Calculated properties

compound & system & functional & remark & result \\
\hline
the reaction SiH2Cl2* → SiH2Cl* + Cl* on Si-terminated Mo3Si(110) precovered with 5.9 I per nm² & 1.35 nm² cell & r²SCAN+rVV10//rev-vdW-DF2 & not checked against measurements; an adsorbed state may be short-lived & reaction energy with each species adsorbed separately 1.42 eV \\
reaction Ru(dmbd)(CO)3* → Ru(CO)3* + dmbd* on Al-terminated RuAl(100) precovered with 16.1 H per nm² & 1.61 nm² cell, dmbd: 2,3-dimethylbutadiene & rev-vdW-DF2 & this method missed its lab check on clean surfaces' barriers; DFT didn't follow the whole path & intrinsic activation energy of the surface step, from the adsorbed reactant 0.30 eV; apparent activation energy relative to the gas-phase reactant -2.07 eV \\